compound  system  functional  remark  result
a-InGaZnO4 cooled at a rate of 270 × 10¹² K/s  O atom (bonded to 3 Ga; 3.04 Å from the defect) at an O vacancy holding two H (charge 0; as two H on metals; the missing O was bonded to 3 Zn; nearest metals Zn at 1.6 Å, Zn at 2.1 Å, Zn at 2.3 Å, Zn at 3.1 Å and In at 3.7 Å)  LAK on r2SCAN geometries  such values missed their lab check; a learned potential made the glass  C_Q(¹⁷O) 4.99 MHz
α-cristobalite SiO2(101) slab bearing 4.9 single silanols (≡Si-OH) per square nanometer of surface  band of the rock of CH3 bonded to C (mixed with the antisymmetric N-C stretch of CH3 bonded to N; the highest in wavenumber of 4 such; one mode per cell) at the reacting site after the step O-H* + Mo(NtBu)2(NMe2)2 → O-Mo(NtBu)2(NMe2)* + HNMe2, A_cell = 1.6 nm²  r2SCAN+rVV10  the product may have lower forms  contribution of the assigned motion to the band 33 %